Computed values

Calculations on P_N substitutional defect at the 180° DW on (10-10) in wz-AlN (zigzag IDB*, defect charge 0 e, 1 defect/185 Å² of domain wall) with LDA on r2SCAN+rVV10 geometries (remark: not checked against measurements) yield a binding energy to the wall (positive if they attract) of 0.036 eV and a size of its energy difference between the two domains of 0.000 eV.
With r2SCAN on r2SCAN+rVV10 geometries, we obtain for an O-site vacancy at the (010)-plane 180° domain wall in Pca2₁ orthorhombic HfO2 (4-coordinate O site, defect at (0.25, 0.25, 0.25) of the nonpolar prototype cell, charge state +1, one per 53 Å² of a wall that preserves the tetragonal pattern and polar-layer registry) (remark: not checked against measurements; uncorrected for its images' field, which can attract the wall) a binding energy to the wall (positive if they attract) of 0.468 eV and a size of its energy difference between the two domains of 0.001 eV.